DFT results

| Crystal | Space group | System | Theory | Remark | Energy of substitution [eV] |
|---|---|---|---|---|---|
| AlB2-type MnB2 | - | Li_Mn, 1 out of 8 | r2SCAN+rVV10 | not the ground state | 0.0 |
| SrPb2Ti3O9 | Pm | Nb_Ti (site 2 of 3), 1 out of 6 | PET-OMAD-S (machine-learned potential) | - | 1.4 |
| scheelite HfGeO4 | - | H_O, 1 out of 16 | HSE06 | - | 5.4 |
| Cs2PdH2 | I4/mmm | Ba substituting for Cs, 1 in 10 | PET-OMat-S (machine-learned potential) | - | -0.7 |
| SiO2 | P1 | Sn_Si (site 1 of 4), 1 out of 16 | SevenNet-l3i5+D3(BJ) (machine-learned potential) | - | 4.8 |
| Zr2InC | R-3m | Ag_In, 1 out of 7 | PET-MAD-S 1.6 (machine-learned potential) | - | 1.0 |
| Sc5SbTe4 | I4/m | S_Te, 1 out of 12 | PET-OMat-S (machine-learned potential) | - | -1.7 |
| MgLa2GeO6 | R-3 | Hf_Mg, 1 out of 4 | r2SCAN | - | 3.1 |
| Ti2TaMoCo8 | Pmm2 | vanadium incorporated on the Ti sublattice (next to 12 Co, 2 Ta and 2 Ti), 1 out of 4 | r2SCAN | doubtful | 0.6 |
| Cd2Hg2S3Se | Pm | Cl_Se, 1 out of 4 | r2SCAN | - | -0.2 |
| ZnTa2O6 | P42/mnm | Ge_O (site 1 of 2), 1 out of 24 | LDA | doubtful: it includes the strain energy of another functional's geometry | 8.7 |
| Pt2Ni12Ge7 | P-6 | In substituting for Ge (site 1 of 3), 1 in 14 | LDA | doubtful: it includes the strain energy of another functional's geometry | 1.3 |
| beta-MoGe2 | I4/mmm | Hf_Mo, 1 out of 16 | r2SCAN | - | 0.0 |
| TiV | P4/nmm | Zr_Ti, 1 out of 16 | r2SCAN | - | 0.2 |
| Ga4TeSe3 | Pmn21 | S_Te, 1 out of 4 | MACE-MPA-0+D3(BJ) (machine-learned potential) | - | -0.8 |
| Zr2InN | P63/mmc | Sc substituting for Zr, 1 in 16 | r2SCAN+SOC | doubtful: it includes the strain energy of another functional's geometry | -0.4 |